Calculated properties

HSE06 gives a N–N defect pair (N_O–N_O) in monoclinic HfO2 (charge +2, spin 1, on the O site with 3 Hf at a mean 2.08 Å and the O site with 3 Hf at a mean 2.08 Å, about C1 symmetry) an integrated spin density summed over all Hf sites of 0.19 electrons, an integrated spin density summed over all N sites of 1.61 electrons and an integrated spin density summed over all O sites of 0.20 electrons.